Q: What does r²SCAN+rVV10 give for Ag₂GaSe₂I (Cc, monoclinic)?
A: The calculated band gap is 1.03 eV.

Q: What does r2SCAN give for Ta2CuBe3 (R-3m)?
A: The density is 10.49 g/cc, the E_coh per atom is 5.36 eV atom⁻¹ and the DOS(EF) is 0.611 per eV per atom.

Q: What does r²SCAN+rVV10 give for NaInSe₂ (I4̄2d, tetragonal)?
A: The density is 4.18 g/cc, the E_compound − E_competing phases is 42 meV atom⁻¹ and the E_coh per atom is 3.27 eV atom⁻¹.

Task: estimate the r2SCAN result for RbNaSiO₃ (P2₁, monoclinic).
Answer: formation energy from the elements -2.50 eV atom⁻¹